Computed values

[transition-state theory on r²SCAN+rVV10] SiO2(101) (α-cristobalite, 4.9 single silanols/nm²), reaction O-GaMe2* + AcOH → O-GaMe(OAc)* + CH4 (co-reactant's ligand exchange; following O-H* + GaMe3 → O-GaMe2* + CH4; the grafted Ga is bonded to one O and one OH of the surface), 1.63 nm² cell (remark: this method missed its lab check on barriers): log10 of the rate constant (s⁻¹) for reaction from the adsorbed state at 400 °C = 7.9
[transition-state theory on HSE06-D3(BJ)//r²SCAN+rVV10 with a ωB97M-V cluster correction] β-Si3N4(0001) (NH2: 6.0 nm⁻², NH: 6.0 nm⁻²), etch step (*N)2(*NH)Ti(NH2) + HF(g) + H2O(g) → (*N)2(*NH)TiF + H2O(g) + NH3(g) (HF replacing NH2, with H2O as the proton's relay; Ti in place of the reacting Si atom), 1.50 nm² cell (remark: r2SCAN+rVV10 missed its lab check on barriers; a higher saddle may lie on the way; a proton is already shared or passed in the adsorbed state): log10 of the rate constant in s⁻¹ for reaction from the adsorbed state at 25 °C = 5.7, log10 of the rate constant in s⁻¹ for reaction from the adsorbed state at 250 °C = 8.6, log10 of the rate constant in s⁻¹ for reaction from the adsorbed state at 600 °C = 10.3